Calculated properties

| compound | symmetry | theory | net magnetic moment μ [Bohr magnetons per atom] |
|---|---|---|---|
| SrOs<sub>3</sub>PtSb<sub>12</sub> | R-3 | r2SCAN | 0.00 |